Calculated properties

amorphous oxide with a metal composition of In:Ga:Zn = 1:4:1, Ga atom (neighbours O at 1.83, 1.89 and 1.94 Å; H at 1.52 Å; nearest metal Ga at 3.11 Å; 1.52 Å from the defect) at an O vacancy holding one H (charge -1; as H on metal; the missing O was bonded to 1 In and 2 Ga; nearest metals In at 1.7 Å, Ga at 1.9 Å, Ga at 1.9 Å, Ga at 3.2 Å and Ga at 3.6 Å) | r2SCAN meta-GGA (remark: such values missed their lab check; a learned potential made the glass; metals trap two of the electrons, and in HSE06 such forms are almost never as stable as charge +1) | nuclear quadrupole coupling constant C_Q of ⁷¹Ga: -26.2 MHz | asymmetry parameter η of the electric field gradient tensor: 0.46
bare zinc-blende ZnS(110), etch step *SH + *SH → *S + H2S(g) (H2S forming from SH and a neighbouring SH; once the site has reacted with 2 HCl), 1.22 nm² cell | rev-vdW-DF2//r2SCAN+rVV10 (remark: not checked against measurements; other bonds change too; the initial surface may have a lower form) | surface reaction energy before product desorption: 0.53 eV
bare ruthenium (0001) substrate, band of the antisymmetric stretch of H bonded to Ru and Si (mixed with the symmetric stretch of H bonded to Ru and Si; bend of SiH bonded to three Ru; one mode per cell) at the reacting site before the step Cl* + SiH3* → SiH3Cl (earlier: SiH3Cl dissociates at its bond to Cl), 1.0 nm² cell | GGA-PBEsol (remark: not checked against measurements) | IR intensity per cell with the field normal to the surface: 0.9 km/mol
monoclinic HfO2 [P21/c], F on O's site next to S on O's site, charge 0, spin 1/2, on the O site with 3 Hf at a mean 2.08 Å and the O site with 3 Hf at a mean 2.08 Å, about C1 symmetry, nucleus: Hf with 7 O at 2.05 to 2.26 Å, 3.17 Å from the atom with the most spin | HSE06 hybrid DFT (remark: hardly checked against measurements for such a metal; this charge is never the stable one; the orbital term is left out, and may be large; the isotropic part lacks core polarization) | ¹⁷⁷Hf principal hyperfine coupling constant (smallest in magnitude): -10.2 MHz | intermediate-magnitude principal value of the ¹⁷⁷Hf hyperfine tensor: -22.4 MHz | principal component of A(¹⁷⁷Hf) with the largest absolute value: -26.4 MHz
bare Ti(0001) slab, N atom (in C2H6N; bonded to 2 C, and to 2 Ti of the surface) of reacted SiMe2(NMe2)2 (split into C4H10NSi (on Ti), 2 × H (on Ti) and C2H6N (on Ti)), coverage 0.84 per nm² | r2SCAN on r2SCAN+rVV10 geometries (remark: other products may be lower) | Bader atomic charge q(N) in the electronic ground state: -1.32 e | Bader charge of N with the core hole (hole charge included): -1.24 e | Bader electron gain ΔN of the adsorbate in response to core ionization (overestimates the transferred charge): 0.59
alpha-tellurium(IV) oxide, Agᵢ defect | r2SCAN with HSE06 band edges (remark: a lower state may be missing; less sure for a partly filled d or f shell; the host's gap may be too narrow) | (2+/+) defect level above the top of the valence band: 0.80 eV | (2+/+) defect level below the bottom of the conduction band: 3.37 eV | (+/-) defect level above the top of the valence band: 2.71 eV | (+/-) defect level below the bottom of the conduction band: 1.46 eV
amorphous In-Ga oxide (In:Ga = 2:1), O atom (bonded to 3 In and 1 Ga; 2.84 Å from the defect) at an O vacancy holding two H (charge 0; as two H on metals; the missing O was bonded to 1 In and 2 Ga; nearest metals Ga at 2.0 Å, Ga at 2.1 Å, In at 2.4 Å, In at 2.9 Å and Ga at 3.6 Å) | HSE06 on r2SCAN geometries (remark: such values missed their lab check; a learned potential made the glass) | ¹⁷O quadrupolar coupling constant C_Q: 1.55 MHz
hydroxylated α-Al2O3(0001), with 15.3 bridging OH per nm², band of the symmetric Al-O stretch of O bonded to three Al (mixed with the rock of CH3 bonded to Al; one mode per cell) at the reacting site after the step O-SiMe3* + AlMe3 → O-AlMe2* + SiMe4 (earlier: SiMe3(NMe2) binds at O-H and loses NMe2 as HNMe2), 1.4 nm² cell | GGA-PBEsol (remark: the product may have lower forms) | avg. bond length (stretching bonds): 1.812 Å
LaAlO₃ in the amorphous state, one N2 molecule, at one cell's lowest site, centred 2.17 Å from the nearest atom of the undisturbed glass, closest contact N to O 2.69 Å | r2SCAN+rVV10 (remark: not checked against measurements; a learned potential made the glass; bonds of the glass change; counted from a lower form of the glass) | E_sol (vs. free gas, < 0 if bound): 0.36 eV | ΔZPE of dissolution: 0.05 eV
Sn(OH)F₂-OSn(OH)₃ cluster model of SnO₂ in the second intermediate state of tin–oxygen bond scission by HF₂⁻ in water, 3 further explicit waters, etchant at 1 mol/L, a path on which the metal first binds the new group; at this point: with the bond whole and a new group other than water on the metal | B3LYP-D4/C-PCM | Sn–O distance to the leaving group: 2.120 Å
single Sn atom adsorbed on clean orthorhombic NiSi(010) (Pnma axes, b shortest) | transition-state theory on RPBE with r2SCAN+rVV10's prefactor (remark: the same calculation in r2SCAN+rVV10 missed its lab check on barriers; probably depends on the cell's size; the thin slab distorts; the surface is metastable, as it has a lower form) | hop frequency per pathway in the easiest direction at 25 °C: 280 s⁻¹ | hop frequency per pathway in the easiest direction at 100 °C: 28000 s⁻¹ | hop frequency per pathway in the easiest direction at 250 °C: 5.3e+06 s⁻¹ | hop frequency per pathway in the easiest direction at 400 °C: 9.7e+07 s⁻¹
Al₂O₃ on (001)-oriented Ge, O atom (bonded to 1 Ge at 1.84 Å and 2 Al at 1.85 to 1.92 Å; 1.8 Å from the defect's centre; 1.5 Å into the amorphous Al2O3 from the interface) at a Ge dangling bond (backed by three Ge) (charge +1; 0.3 Å into the Ge from the interface) in a stack | PBEsol ΔSCF on HSE06 geometries (remark: atoms' shifts narrowly missed their lab check; one small model of the interface; includes a wider rearrangement of the stack; a final state kept from drawing electrons into an empty level) | O 1s core-level shift relative to the same atom in the defect-free structure: 1.95 eV | O 1s core-level shift in the initial-state approximation, with respect to the same atom in the absence of the defect: 2.67 eV | core-hole screening contribution to the O 1s shift with respect to the same atom in the absence of the defect: -0.72 eV
WSi2 [I4/mmm], Sb migration by the vacancy mechanism, on Si's site, paired with a vacancy of Si, rich limits set by the pure elements or spontaneous vacancies, ignoring other compounds | PBEsol on r2SCAN geometries (remark: the same calculation in r2SCAN missed its lab check; may not be converged with the cell's size; diffusion in real samples may be far faster) | diffusion activation energy at the equilibrium vacancy concentration under W-rich conditions: 1.67 eV | diffusion activation energy at the equilibrium vacancy concentration under Si-rich conditions: 2.34 eV
AlH(CH₃)₂/Al₃Sc(111) adsorption system (Al/Sc-terminated, 4.3 N(CH₃)₂/nm² preadsorbed), 1.16 nm² cell | rev-vdW-DF2 (remark: this method missed its lab check on clean surfaces) | energy of adsorption (negative = exothermic): -1.55 eV
the aqueous oxidation of the Si-Si bond of Si(OH)F-Si on an edge of a ten-atom cage cut from silicon and capped with H, as on a (100) face (a cluster model of silicon) by peracetic acid with HF, 3 further explicit waters, etchant at 1 mol/L, its parts already together, multistep oxidation | ωB97M-V/C-PCM//B3LYP-D4 (remark: this method missed its lab check; in ωB97M-V/SMD it lies below a neighboring minimum, so is no barrier from that side) | G_rel of the Si–O bond-forming, H-transfer transition state TS1 (25 °C, zero at separated reactants): 52.5 kJ mol⁻¹ | Gibbs free energy of the second transition state (H transfer) relative to the separated reactants at 25 °C: 47.8 kJ mol⁻¹
Ga vacancy near the SiO₂/Al₀.₂₅Ga₀.₇₅N interface, polar faces, 3.2 Å into the Al0.25Ga0.75N from interface 1, the metal face, (0001), of Al0.25Ga0.75N against SiO2, at a site bonded to 4 N | HSE06 hybrid DFT (remark: one site in one model; a broken-symmetry spin state; this method missed its lab check) | disproportionation energy U_eff for 2 D^q → D^(q+1) + D^(q−1), q = 0: 0.63 eV